Calculated properties

wolframite-type GaTaO4 (P2/c), Ta on Ga's site, in the growth that favours it most by r²SCAN with HSE06 band edges => energy of defect formation with the Fermi level at the gap centre -1.85 eV
CuP2Se (Pbca), F substituting for Se (F_Se), in the growth that favours it most by r²SCAN+rVV10 with HSE06 band edges => energy of defect formation with the Fermi level at the gap centre 1.62 eV
double perovskite MoMgBa2O6, Dy substituting for Ba (Dy_Ba), in the growth that favours it most by r²SCAN with HSE06 band edges (remark: further charges may be stable) => energy of defect formation with the Fermi level at the gap centre 0.17 eV
stannite SnCdCu2S4, Cd-on-Cu antisite defect (Cd_Cu), in the growth that favours it most by r²SCAN with HSE06 band edges => energy of defect formation with the Fermi level at the gap centre 0.33 eV
Al4BaO7 (Pmn21), Cl substituting for O (Cl_O), site 4b at 0.13 0.73 0.83, in the growth that favours it most by r²SCAN with HSE06 band edges => energy of defect formation with the Fermi level at the gap centre 0.32 eV
PdCdF6 (R-3), Y substituting for Cd (Y_Cd), in the growth that favours it most by r²SCAN with HSE06 band edges (remark: further charges may be stable) => energy of defect formation with the Fermi level at the gap centre 0.22 eV
Ga2CuAsS2 (I-4m2), Ga-on-Cu antisite defect (Ga_Cu), in the growth that favours it most by r²SCAN with HSE06 band edges => energy of defect formation with the Fermi level at the gap centre 0.68 eV
AgRbSe4 (P212121), P substituting for Se (P_Se), site 4a at 0.14 0.36 0.82, in the growth that favours it most by r²SCAN+rVV10 with HSE06 band edges => energy of defect formation with the Fermi level at the gap centre 1.53 eV